formula, space group, system, theory, result
cubic lithium zinc antimonide, -, -, HSE06@PBE, theoretical minimum direct band gap 1.550 eV
LuMoO4Br, P-1, -1.6% uniaxial strain along [001], DFT (PBEsol), cell volume per atom 16.8 Å³ per atom
CaVNiAs2, I-4m2, -, MACE-MPA-0 (machine-learned potential), cell volume per atom 18.3 Å³ per atom
ZrTiCu, Imma, -, DFT (r2SCAN), cell volume per atom 17.2 Å³ per atom